First-principles data

Q: What does r²SCAN give for orthorhombic Pb3HgSe2Te2 (#38)?
A: The strong optical absorption onset E_onset at 10 μm⁻¹ is 1.440 eV, the R(589 nm) is 50.77 %, the index of refraction at 589 nm is 4.854, the imaginary refractive index (589 nm) is 2.275, the index of refraction at 193 nm is 1.288 and the imaginary refractive index (193 nm) is 1.562.

Task: estimate the r²SCAN result for Sr2CrTaO6 (I4/m) (remark: not the ground state).
Answer: strong optical absorption onset E_onset at 10 μm⁻¹ 3.983 eV, R(589 nm) 15.59 %, index of refraction at 589 nm 2.305, imaginary refractive index (589 nm) 0.000, index of refraction at 193 nm 1.910 and imaginary refractive index (193 nm) 1.665

Q: What does TM give for rhombohedral zinc cyanamide (#166)?
A: The strong optical absorption onset E_onset at 10 μm⁻¹ is 4.111 eV, the R(589 nm) is 16.78 %, the index of refraction at 589 nm is 2.388, the imaginary refractive index (589 nm) is 0.000, the index of refraction at 193 nm is 2.001 and the imaginary refractive index (193 nm) is 1.254.

Q: What does rev-vdW-DF2 give for monoclinic sulphur trioxide (#14) (ε_biax = +2% in the (001) plane)?
A: The strong optical absorption onset E_onset at 10 μm⁻¹ is 5.928 eV, the R(589 nm) is 7.750 %, the index of refraction at 589 nm is 1.772, the imaginary refractive index (589 nm) is 0.000, the index of refraction at 193 nm is 2.456 and the imaginary refractive index (193 nm) is 0.347.

Task: estimate the B3PW91 result for trigonal Ca2CoZnO2S2 (#156).
Answer: strong optical absorption onset E_onset at 10 μm⁻¹ 3.782 eV, R(589 nm) 12.11 %, index of refraction at 589 nm 2.068, imaginary refractive index (589 nm) 0.000, index of refraction at 193 nm 2.381 and imaginary refractive index (193 nm) 0.335

Q: What does rev-vdW-DF2 give for rhombohedral lutetium(III) sulfide (#166)?
A: The strong optical absorption onset E_onset at 10 μm⁻¹ is 2.828 eV, the R(589 nm) is 24.25 %, the index of refraction at 589 nm is 2.941, the imaginary refractive index (589 nm) is 0.000, the index of refraction at 193 nm is 2.136 and the imaginary refractive index (193 nm) is 1.784.

Q: What does LAK give for Cs2AgSbF6 (Fm-3m)?
A: The strong optical absorption onset E_onset at 10 μm⁻¹ is 3.503 eV, the R(589 nm) is 8.243 %, the index of refraction at 589 nm is 1.806, the imaginary refractive index (589 nm) is 0.000, the index of refraction at 193 nm is 1.516 and the imaginary refractive index (193 nm) is 0.145.

Task: estimate the rMS-RPBEl result for CsScSe2 (Immm) (at 8 GPa).
Answer: strong optical absorption onset E_onset at 10 μm⁻¹ 2.494 eV, R(589 nm) 23.12 %, index of refraction at 589 nm 2.846, imaginary refractive index (589 nm) 0.129, index of refraction at 193 nm 1.706 and imaginary refractive index (193 nm) 1.081

Q: What does GGA-PBEsol give for ZnBe2S3 (Cc)?
A: The strong optical absorption onset E_onset at 10 μm⁻¹ is 4.399 eV, the R(589 nm) is 19.51 %, the index of refraction at 589 nm is 2.582, the imaginary refractive index (589 nm) is 0.000, the index of refraction at 193 nm is 3.187 and the imaginary refractive index (193 nm) is 2.475.

Task: estimate the HSE result for monoclinic Zn2Cd2S2SeTe (#5).
Answer: strong optical absorption onset E_onset at 10 μm⁻¹ 3.395 eV, R(589 nm) 21.15 %, index of refraction at 589 nm 2.703, imaginary refractive index (589 nm) 0.027, index of refraction at 193 nm 2.551 and imaginary refractive index (193 nm) 1.912

Task: estimate the LAK result for tetragonal KSrAs (#129) (constrained to the KSrSb lattice).
Answer: strong optical absorption onset E_onset at 10 μm⁻¹ 2.098 eV, R(589 nm) 26.58 %, index of refraction at 589 nm 3.045, imaginary refractive index (589 nm) 0.477, index of refraction at 193 nm 0.933 and imaginary refractive index (193 nm) 0.802

Experimentally, unstrained SiC (trigonal) has a refractive index of 2.654 (293 K).
Q: What does TM give for 8H-silicon carbide (applied [11-20]–[1-100] shear of +3.6%)?
A: The strong optical absorption onset E_onset at 10 μm⁻¹ is 4.509 eV, the R(589 nm) is 22.59 %, the index of refraction at 589 nm is 2.811, the imaginary refractive index (589 nm) is 0.000, the index of refraction at 193 nm is 3.820 and the imaginary refractive index (193 nm) is 1.928.

Task: estimate the HSE12 result for rhombohedral Rb2KCu3P2 (#166).
Answer: strong optical absorption onset E_onset at 10 μm⁻¹ 2.793 eV, R(589 nm) 21.90 %, index of refraction at 589 nm 2.759, imaginary refractive index (589 nm) 0.000, index of refraction at 193 nm 1.684 and imaginary refractive index (193 nm) 1.211

Q: What does GGA-PBEsol give for orthorhombic In4GaB2P7 (#44) (+3% biaxial (010) strain at constant perpendicular cell length)?
A: The strong optical absorption onset E_onset at 10 μm⁻¹ is 1.823 eV, the R(589 nm) is 41.50 %, the index of refraction at 589 nm is 4.430, the imaginary refractive index (589 nm) is 0.896, the index of refraction at 193 nm is 1.181 and the imaginary refractive index (193 nm) is 2.474.

Task: estimate the HSE result for orthorhombic strontium stannate (#74) (ε_biax = +2% in the (100) plane).
Answer: strong optical absorption onset E_onset at 10 μm⁻¹ 4.596 eV, R(589 nm) 9.851 %, index of refraction at 589 nm 1.915, imaginary refractive index (589 nm) 0.000, index of refraction at 193 nm 2.096 and imaginary refractive index (193 nm) 0.265

Q: What does HSE give for tetragonal Sr2HfTiO6 (#123)?
A: The strong optical absorption onset E_onset at 10 μm⁻¹ is 4.744 eV, the R(589 nm) is 12.16 %, the index of refraction at 589 nm is 2.071, the imaginary refractive index (589 nm) is 0.000, the index of refraction at 193 nm is 1.921 and the imaginary refractive index (193 nm) is 0.647.

Task: estimate the rev-vdW-DF2 result for CdI2-type silicon disulfide.
Answer: strong optical absorption onset E_onset at 10 μm⁻¹ 3.511 eV, R(589 nm) 26.97 %, index of refraction at 589 nm 3.160, imaginary refractive index (589 nm) 0.042, index of refraction at 193 nm 2.938 and imaginary refractive index (193 nm) 2.801

Task: estimate the HSE result for PbGe3Te4 (R3m) (at 1 GPa).
Answer: strong optical absorption onset E_onset at 10 μm⁻¹ 1.363 eV, R(589 nm) 56.82 %, index of refraction at 589 nm 5.261, imaginary refractive index (589 nm) 3.089, index of refraction at 193 nm 1.214 and imaginary refractive index (193 nm) 2.245

Q: What does r²SCAN give for tetragonal CsCuC2 (#123) (constrained to the RbCuC2 lattice)?
A: The strong optical absorption onset E_onset at 10 μm⁻¹ is 2.376 eV, the R(589 nm) is 16.33 %, the index of refraction at 589 nm is 2.282, the imaginary refractive index (589 nm) is 0.372, the index of refraction at 193 nm is 1.647 and the imaginary refractive index (193 nm) is 0.258.

Task: estimate the r2SCAN+D3(BJ) result for magnesium aluminum oxide spinel (remark: doubtful: the k-mesh, or the interpolation on it, may be too coarse).
Answer: strong optical absorption onset E_onset at 10 μm⁻¹ 6.601 eV

Q: What does LDA give for cubic CsNbN2 (#227)?
A: The strong optical absorption onset E_onset at 10 μm⁻¹ is 1.879 eV, the R(589 nm) is 36.66 %, the index of refraction at 589 nm is 3.697, the imaginary refractive index (589 nm) is 1.134, the index of refraction at 193 nm is 2.185 and the imaginary refractive index (193 nm) is 1.136.

As measured, unstrained KCdF3 (Pnma) has a refractive index of 1.46 (at 589 nm).
Task: estimate the r2SCAN+rVV10 result for cubic KCdF3 (Pm-3m) (on the lattice of RbCdF3).
Answer: strong optical absorption onset E_onset at 10 μm⁻¹ 5.869 eV, R(589 nm) 3.685 %, index of refraction at 589 nm 1.475, imaginary refractive index (589 nm) 0.000, index of refraction at 193 nm 1.725 and imaginary refractive index (193 nm) 0.290

Q: What does r²SCAN give for rhombohedral CsICl6 (#148) (ε_biax = -3% in the (0001) plane)?
A: The strong optical absorption onset E_onset at 10 μm⁻¹ is 2.700 eV, the R(589 nm) is 19.95 %, the index of refraction at 589 nm is 2.614, the imaginary refractive index (589 nm) is 0.000, the index of refraction at 193 nm is 0.888 and the imaginary refractive index (193 nm) is 0.000.

Task: estimate the r2SCAN+D3(BJ) result for orthorhombic C3H3BrO2 (#36) (pressure: 3 GPa).
Answer: strong optical absorption onset E_onset at 10 μm⁻¹ 3.007 eV, R(589 nm) 13.45 %, index of refraction at 589 nm 2.158, imaginary refractive index (589 nm) 0.000, index of refraction at 193 nm 1.871 and imaginary refractive index (193 nm) 0.832